First-principles data

| Compound | Symmetry | Theory | Polycrystalline shear modulus in the Voigt-Reuss-Hill approximation [GPa] | VRH-averaged elastic modulus E [GPa] | Polycrystalline Poisson's ratio ν (Hill average) | Polycrystalline P-wave velocity [km s⁻¹] | Polycrystalline transverse sound velocity [km s⁻¹] | θD from elastic constants [K] |
|---|---|---|---|---|---|---|---|---|
| Hf2PtNi | P21/m | PET-OMat-S (machine-learned potential) | 48.00 | 131.3 | 0.367 | 3.992 | 1.827 | 235.5 |